First-principles data

| compound | space group | system | expt. | theory | result |
|---|---|---|---|---|---|
| In₇AlSb₈ (indium aluminum antimonide) | F4̄3m | tin at the antimony position | - | the study of a defect (r2SCAN+rVV10, against HSE06's band edges) | defect's formation energy in mid-gap, under the growth that favours it 0.39 eV; defect's formation energy in mid-gap on its cheapest site, under the growth that favours it 0.39 eV |
| CaNb₁₅C₈ (calcium niobium carbide) | Cm | - | - | r2SCAN | density 7.35 g/cm³; energy above competing phases 121 meV/atom; cohesive energy 7.10 eV/atom; states at Fermi level 0.46 per eV per atom |
| Rb-Au-Bi compound RbAu₂Bi₄ | P4₂/mnm | (100) surface | - | r2SCAN | adsorption energy of OH by r2SCAN -0.06 eV; adsorption energy of OOH by r2SCAN 3.29 eV; adsorption energy of OH less that of OOH by r2SCAN -3.354 eV |
| MgGa3As3Te | R3m | - | - | r2SCAN+rVV10 | computed band gap 0.78 eV |
| CoGa₁₅Bi₈P₈ (cobalt gallium bismuth phosphide) | C2 | (010) surface | - | r2SCAN+rVV10 | surface energy 0.81 J/m² |
| ZnAlSiSb₃ | Cm | - | - | HSE06 | computed band gap 0.42 eV |
| LuRh₃B (lutetium rhodium boride) | Pm3̄m | - | - | r2SCAN | density 11.56 g/cm³; energy above competing phases -53 meV/atom; cohesive energy 6.22 eV/atom; states at Fermi level 0.62 per eV per atom |
| FeCo4Al | P3m1 | (11-20) surface | - | r2SCAN | work function 4.87 eV |
| LaHSiO3 | P-62c | - | - | r2SCAN | magnetic moment 0.00 μB per atom |
| Ca-Ru-Bi compound CaRuBi | P4/nmm | - | - | r2SCAN | volume 24.2 Å³ per atom |
| half-Heusler titanium cobalt antimonide | - | (210) surface, spin-paired calculation | - | r2SCAN | surface energy 2.13 J/m² |
| CsCl-type ZrPt | - | - | ZrPt (Cmcm): formation enthalpy -190 kJ/mol, or -0.99 eV/atom | r2SCAN | formation energy -0.97 eV per atom |